Sc<sub>4</sub>AlInN<sub>6</sub> (space group C2, No. 5) was studied in WC (remark: doubtful: it includes the strain energy of another functional's geometry), where its heat of formation equals -1.49 eV/atom.
Within GGA-PBE, CuAuIn<sub>2</sub> (space group Cmmm, No. 65) is found to have a heat of formation of -0.05 eV/atom.
When ZrN (Fm-3m) is measured, the formation enthalpy is -368.4 kJ/mol (298 K). Within GGA-PBE, ZrN (space group P6<sub>3</sub>/mmc, No. 194) is found to have a heat of formation of -1.68 eV/atom.
Hf2NbZr2N5 (space group C2/m) was studied in SevenNet-0 (machine-learned potential), where its heat of formation equals -1.62 eV/atom.
Experimentally, PdSi (Pnma) has a formation enthalpy of -57.7 kJ/mol (298 K). MnP-type PdSi (space group Pnma, No. 62) was studied in GGA-PBE, where its heat of formation equals -0.53 eV/atom.
CoIrNi<sub>2</sub>Si<sub>4</sub> (space group P2<sub>1</sub>/m, No. 11) was studied in r2SCAN meta-GGA (remark: doubtful: it includes the strain energy of another functional's geometry), where its heat of formation equals -0.53 eV/atom.
Within PET-OMat-S (machine-learned potential), L12 PrPt<sub>3</sub> is found to have a heat of formation of -0.81 eV/atom.
Within DFT-LDA, GeSi4C (space group Cm) (remark: doubtful: it includes the strain energy of another functional's geometry) is found to have a heat of formation of 0.20 eV/atom.
As measured, In2O3 (R-3c) has a formation enthalpy of -925.92 kJ/mol (α, 298 K). Within GGA-PBE, rhombohedral In<sub>2</sub>O<sub>3</sub> is found to have a heat of formation of -1.53 eV/atom.
ordered PtGe<sub>0.5</sub>Si<sub>0.5</sub> (space group Pmc2<sub>1</sub>, No. 26) was studied in PET-OMat-S (machine-learned potential), where its heat of formation equals -0.55 eV/atom.
FeCoPtNi (space group Pmmm, No. 47) was studied in GGA-PBE (remark: doubtful: it includes the strain energy of another functional's geometry), where its heat of formation equals -0.14 eV/atom.
Al<sub>6</sub>P<sub>5</sub>As (space group R3, No. 146) was studied in PET-OMAD-S (machine-learned potential), where its heat of formation equals -0.54 eV/atom.
Measurements on Ga2O3 (C2/m) find a formation enthalpy of -1080 kJ/mol. alpha-Ga<sub>2</sub>O<sub>3</sub> (space group R-3c, No. 167) was studied in rev-vdW-DF2 (remark: doubtful: it includes the strain energy of another functional's geometry), where its heat of formation equals -2.02 eV/atom.
In<sub>3</sub>Ga<sub>3</sub>P<sub>5</sub>Sb (space group Pm, No. 6) was studied in PET-OMat-S (machine-learned potential), where its heat of formation equals -0.24 eV/atom.
Zn<sub>6</sub>As<sub>3</sub>BrCl<sub>2</sub> (space group P31m, No. 157) was studied in r2SCAN meta-GGA, where its heat of formation equals -0.52 eV/atom.
Within GGA-PBE, Al2Ga2P3As (space group Amm2) is found to have a heat of formation of -0.49 eV/atom.